DFT-r2SCAN run on wurtzite Zn0.67Mg0.33O doped with Y (8.33% of cation sites), charge-compensated by cation vacancies (4.17% of cation sites), no applied stress, one quasirandom Zn26Mg16Y4O48 supercell, single-domain homogeneous reversal by way of the h-BN-type structure (remark: includes an atom's hop to another site) finished: switched charge density along c divided by two (P_s) = 78.2 μC/cm²
DFT-r2SCAN run on Sc-doped wurtzite AlN with Sc on 8.33% of cation sites, (0001) epitaxial film, biaxial strain of +3%, alloy modelled by one Al44Sc4N48 SQS, spatially uniform P reversal passing through hexagonal BN-like layers finished: switched charge density along c divided by two (P_s) = 114.1 μC/cm²
DFT-r2SCAN run on wurtzite GaN with Sc on 16.7% of the cation sites, with the dopants filling whole columns along c, stress-free, Ga40Sc8N48 cell, uniform polarization reversal through the layered hexagonal structure finished: switched charge density along c divided by two (P_s) = 125.0 μC/cm²
DFT-r2SCAN run on Sc-substituted wurtzite GaN (41.7% of all cation sites) with substitution limited to every second c-plane cation layer, unstressed, Ga28Sc20N48 simulation cell, collective (uniform) polarization switching through a layered hexagonal intermediate structure finished: switched charge density along c divided by two (P_s) = 113.5 μC/cm²
DFT (LDA) run on wurtzite AlN with 16.7% Y on the cation sublattice, the Y atoms filling neighboring basal planes in turn, unstressed, Al40Y8N48 simulation cell, collective (uniform) polarization switching through a layered hexagonal intermediate structure finished: switched charge density along c divided by two (P_s) = 125.7 μC/cm²
DFT-r2SCAN run on B-doped wurtzite GaN with B on 4.17% of cation sites, (0001) epitaxial film, biaxial strain of -2%, alloy modelled by one Ga46B2N48 SQS, spatially uniform P reversal passing through hexagonal BN-like layers finished: switched charge density along c divided by two (P_s) = 144.0 μC/cm²
DFT-PBEsol run on wurtzite AlN with 8.33% B on the cation sublattice, the B atoms filling neighboring basal planes in turn, unstressed, Al44B4N48 simulation cell, collective (uniform) polarization switching through a layered hexagonal intermediate structure finished: switched charge density along c divided by two (P_s) = 138.5 μC/cm²
r2SCAN+rVV10 run on Ga-doped wurtzite Al0.67Sc0.33N with Ga on 16.7% of cation sites, (0001) epitaxial film, biaxial strain of +2%, alloy modelled by one Al24Sc16Ga8N48 SQS, spatially uniform P reversal passing through hexagonal BN-like layers finished: switched charge density along c divided by two (P_s) = 98.8 μC/cm², mean distance moved by the anions relative to the cations = 0.940 Å, path-averaged effective charge of an anion = -3.11 e
DFT (LDA) run on wurtzite-type GaN doped with magnesium on 2.08% of the cation sites and oxygen on 2.08% of the anion sites, no applied stress, one quasirandom Ga47MgN47O supercell, single-domain homogeneous reversal by way of the h-BN-type structure finished: switched charge density along c divided by two (P_s) = 134.9 μC/cm²
DFT (LDA) run on hexagonal wurtzite GaN, biaxially strained (0%) (0001) film, coherent polarization reversal through the layered hexagonal phase finished: switched charge density along c divided by two (P_s) = 136.6 μC/cm²
DFT-PBEsol run on wurtzite GaN with Sc on 50% of the cation sites, with the dopants filling adjacent basal planes in turn, stress-free, Ga24Sc24N48 cell, uniform polarization reversal through the layered hexagonal structure finished: switched charge density along c divided by two (P_s) = 114.3 μC/cm²
r2SCAN+rVV10 run on wz-AlN:Y (8.33 at.% of cations) with Y in unbroken [0001] columns, unstressed, Al44Y4N48 simulation cell, collective (uniform) polarization switching through a layered hexagonal intermediate structure finished: switched charge density along c divided by two (P_s) = 127.7 μC/cm², mean distance moved by the anions relative to the cations = 1.169 Å, path-averaged effective charge of an anion = -2.97 e